Calculated properties

bismuth-I / AM05 (remark: doubtful) / density of states within about 0.2 eV of the Fermi level 0.069 states/eV per atom
rhombohedral CdInAlO$_4$ (R3m), ε_[11$\bar{2}$0] = +2%, uniaxial / PBEsol (remark: doubtful: the differences between the cells may be largely numerical noise or rounding) / mean electron effective mass 0.22 m_e
hexagonal PtPdSi (P$\bar{6}$2m) / PBE / density of states within about 0.2 eV of the Fermi level 0.190 states/eV per atom / shear modulus (Hill average) 52.98 GPa / Young's modulus (Hill average) 145.8 GPa / elastic constant C11 265.5 GPa / elastic constant C12 193.3 GPa / elastic constant C13 164.1 GPa
monoclinic ordered InTe$_{0.5}$Se$_{0.5}$ (Cm), ε_[100] = -2.4%, uniaxial / r2SCAN / hole mass (harmonic mean over directions) 0.202 m_e
tetragonal Pb$_2$HfTiO$_6$ (P4/mmm) / PBEsol / lattice constant a 4.041 Å / lattice constant c 7.992 Å / density 9.374 g/cm³ / mean distance to the nearest neighbour 2.137 Å
monoclinic LaYRu$_4$As$_4$ (C2/m), using the LaYRu$_4$P$_4$ cell parameters / PBE / theoretical band gap 0.0 eV
V5P4Br4 (Cm), +2% biaxial strain in the (001) plane / PBEsol / density of states within about 0.4 eV of the Fermi level 0.613 states/eV per atom
monoclinic KCO$_2$ (C2/m) / r2SCAN (remark: doubtful) / mean electron effective mass 3.92 m_e